{"compound": "Sr4Fe3InO12", "space_group": "Im-3m", "method": "HSE06", "theoretical gap of one spin [eV]": 2.48}
{"compound": "monoclinic In₅I₆", "space_group": "C2/m", "method": "r²SCAN+rVV10", "states at Fermi level with spin-orbit coupling [per eV per atom]": 0.34}
{"compound": "monoclinic VNaTeO₅", "space_group": "P2₁/c", "method": "r²SCAN", "nearest neighbours (V–O) [Å]": 1.64, "nearest neighbours (Te–O) [Å]": 1.91, "nearest neighbours (Na–O) [Å]": 2.40}
{"compound": "monoclinic C₉H₂₀Cl₄N₄O₂Si", "space_group": "P2₁", "method": "r²SCAN+rVV10", "energy above hull [meV/atom]": 410, "cohesive energy [eV/atom]": 4.05, "density [g/cm³]": 1.56}
{"compound": "tetragonal NiCo₈Si₄B₂", "space_group": "I-42m", "method": "r²SCAN", "field gradient Vzz (Co) [×10²¹ V/m²]": 2.60, "field gradient's asymmetry (Co)": 0.85, "quadrupole coupling size (Co) [MHz]": 26.4, "highest NQR line (Co) [MHz]": 5.23, "field gradient Vzz (Ni) [×10²¹ V/m²]": -4.02, "field gradient's asymmetry (Ni)": 0.00}
{"compound": "YSc2S4", "space_group": "Cmcm", "method": "r²SCAN", "interband ε2 (3 eV)": 0.40, "interband ε2 (5 eV)": 7.7}
{"compound": "SrV3O8", "space_group": "C2/m", "method": "r²SCAN+U", "mean Bader charge (Sr) [e]": 1.71, "mean Bader charge (V) [e]": 2.29, "mean Bader charge (O) [e]": -1.07}
{"compound": "orthorhombic Ga₅Pt₂La", "space_group": "Immm", "method": "r²SCAN", "states at Fermi level with spin-orbit coupling [per eV per atom]": 0.28}
{"compound": "orthorhombic FeLiO₂", "space_group": "Pna2₁", "method": "r²SCAN+U", "mean Bader charge (Li) [e]": 0.90, "mean Bader charge (Fe) [e]": 1.79, "mean Bader charge (O) [e]": -1.34}
{"compound": "rhombohedral TcGd₆O₁₂", "space_group": "R-3", "method": "r²SCAN", "electron mass (in the ab plane) [m_e]": 7.3, "electron mass (along c) [m_e]": 4.5}
{"compound": "tetragonal SnZn₂SrGe", "space_group": "I4mm", "method": "r²SCAN", "energy of formation [eV per atom]": -0.38}
{"compound": "NbCuGe", "space_group": "I4/mmm", "method": "r²SCAN", "unscreened plasma energy of free electrons [eV]": 3.16, "least unscreened plasma energy over polarisations [eV]": 2.86, "lowest plasmon [eV]": 18.97, "sunlight absorbed by an opaque piece [%]": 45, "daylight through a 10 nm film [%]": 24, "width of hyperbolic range [eV]": 0.00}